DFT results

Ca4O7Te (space group P21, #4), (001)-oriented surface; the study of a molecule's splitting in DFT (r²SCAN, on a path from the gas that only a learned potential relaxed) (remark: on (001)); r2SCAN activation energy for H2 dissociation from the gas phase 0 eV
InPt (space group P63/mmc, #194), (10-10)-oriented surface; DFT-r2SCAN (remark: on (10−10), nearest to Pt); r2SCAN activation energy for H2 dissociation from the gas phase 0.38 eV; transition-state (TS) energy for H2 splitting at the r2SCAN level 0.38 eV; r2SCAN dissociative adsorption energy of H2 (adjacent fragments) 0.09 eV
K5NbO5 (space group C2/c), (010) surface; the study of a molecule's splitting in DFT (r²SCAN, on a path from the gas that only a learned potential relaxed) (remark: on (010)); r2SCAN activation energy for H2 dissociation from the gas phase 0 eV
Zr2InN (space group P63/mmc), (10-10) surface; DFT-r2SCAN (remark: on (10−10)); r2SCAN activation energy for H2 dissociation from the gas phase 0 eV
K2O4SnSr (space group I-4, #82), (100)-oriented surface; DFT-r2SCAN (remark: on (100), with the saddle 0.09 eV below the gas); r2SCAN activation energy for H2 dissociation from the gas phase 0 eV
Ti2Ga2N (space group P-3m1), (0001) surface; DFT-r2SCAN (remark: on (0001), next to Ga); r2SCAN activation energy for H2 dissociation from the gas phase 0.5 eV; transition-state (TS) energy for H2 splitting at the r2SCAN level 0.50 eV; r2SCAN dissociative adsorption energy of H2 (adjacent fragments) -0.71 eV
NiSbV (space group F-43m, #216), (311)-oriented surface; DFT-r2SCAN (remark: on the Ni side of (311), with the saddle 0.31 eV below the gas); r2SCAN activation energy for H2 dissociation from the gas phase 0 eV
CeC (space group Fm-3m), (100) surface; DFT-r2SCAN (remark: on (100), next to C and Ce); r2SCAN activation energy for H2 dissociation from the gas phase 0.06 eV; ΔE‡_diss(H2*, r²SCAN) 0.16 eV; transition-state (TS) energy for H2 splitting at the r2SCAN level 0.06 eV
Ba5In4Se3 (space group I4/mmm), (001) surface; DFT-r2SCAN (remark: on the Ba side of (001), next to Ba and In); r2SCAN activation energy for H2 dissociation from the gas phase 0.68 eV; transition-state (TS) energy for H2 splitting at the r2SCAN level 0.68 eV; r2SCAN dissociative adsorption energy of H2 (adjacent fragments) 0.40 eV
Y5Ge3 (space group P63/mcm), (0001) surface; the study of a molecule's splitting in DFT (r²SCAN, on a path from the gas that only a learned potential relaxed) (remark: on (0001)); r2SCAN activation energy for H2 dissociation from the gas phase 0 eV
Y2Mg3ONSe3Br (space group P21/m), (11-3) surface; DFT-r2SCAN (remark: on (11−3), next to N and Y); r2SCAN activation energy for H2 dissociation from the gas phase 0.11 eV; ΔE‡_diss(H2*, r²SCAN) 0.24 eV; transition-state (TS) energy for H2 splitting at the r2SCAN level 0.11 eV; r2SCAN dissociative adsorption energy of H2 (adjacent fragments) -0.48 eV
half-Heusler MgNiSb (space group F-43m), (110) surface; DFT-r2SCAN (remark: on (110), nearest to Ni); r2SCAN activation energy for H2 dissociation from the gas phase 0.04 eV; r2SCAN dissociative adsorption energy of H2 (adjacent fragments) -0.54 eV